InGaZnO₄ in a low-density amorphous state at 5.53 g/cm³, In atom (bonded to 6 O at 2.09 to 2.52 Å), non-defective cell, melt-quench realization 6 by HSE06 on r2SCAN geometries (remark: such values missed their lab check, which had only other elements; a learned potential made the glass) → ¹¹⁵In C_Q 236 MHz
am-In₂O₃, In atom (bonded to 6 O; to 7 O without the defect; 3.52 Å from the defect) at an O vacancy (charge +2; the missing O was bonded to 3 In; nearest metals In at 2.1 Å, In at 2.5 Å, In at 3.3 Å, In at 3.4 Å and In at 3.5 Å) by r2SCAN (remark: such values missed their lab check, which had only other elements; a learned potential made the glass; includes a lasting rearrangement of the glass) → ¹¹⁵In C_Q -153 MHz, asymmetry parameter of the nuclear quadrupole interaction 0.86